Calculated properties

formula	space group	theory	result
LaAgMo2O8	P-3m1	r2SCAN + spin-orbit coupling	valence spin splitting 0.00 meV; valence spin splitting coefficient α 0.00 eV Å; conduction spin splitting 0.00 meV; conduction spin splitting coefficient α 0.00 eV Å
Na2PuAlH8	P2/m	r²SCAN	distance to the next valence band of its spin 0.33 eV
MoV5Sb2	P-4m2	r²SCAN	resistivity times mean free path along worst axis 20.5 ×10⁻¹⁶ Ω m²
Ir3Y5	P4/ncc	r²SCAN	mean Bader charge (Y) 1.55 e; mean Bader charge (Ir) -2.58 e
In3PbTl3Br8	R-3m	r2SCAN+rVV10	distance to the next valence band 0.00 eV
Au2AgSc2	P4/mbm	r²SCAN	absorption of a small sphere in water (400 to 700 nm) 25 μm²/μm³; absorption of a small sphere in water (700 to 1350 nm) 6.4 μm²/μm³
Mg3SrGeN4	I41/a	r²SCAN	elastic constant (C11) 203 GPa; elastic constant (C12) 81.8 GPa; elastic constant (C13) 72.1 GPa; elastic constant (C33) 232 GPa; elastic constant (C44) 69.6 GPa; elastic constant (C66) 92.2 GPa
C11H8Br3O7Re	P-1	r2SCAN+rVV10	electron density of states mass 12 m_e; effective density of conduction states at 300 K 1.1e+21 per cm³; distance to the next conduction band 0.03 eV; hole mass 4.6 m_e; hole density of states mass 4.6 m_e; effective density of valence states at 300 K 2.5e+20 per cm³